Simulation summary

## amorphous SiO2 slab with an areal density of 4.1 OH per nm², etch step (*O)2Si(OH)2 + HF(g) + H2O(g) → (*O)SiF(OH)2 + *OH + H2O(g) (HF breaking the Si-O back bond, with H2O as the proton's relay), at a site where one Si atom starts bonded to O at 1.60, O at 1.63, O at 1.64, O at 1.64 Å, 1.45 nm² cell
RPBE//r2SCAN+rVV10 results
remark: not checked against measurements; one patch of a glass that a learned potential made; one site of one small amorphous model; the surface is metastable, as it has a lower form
combined adsorption energy of the two reactant molecules before reaction (negative = exothermic): -0.85 eV
energy of reaction between the separated reactants and the separated products: -0.18 eV
reaction energy ΔE = E(separated products) − E(separated reactants), best site found: -0.79 eV
ΔE from separated reactants to adsorbed products, prior to desorption: -0.43 eV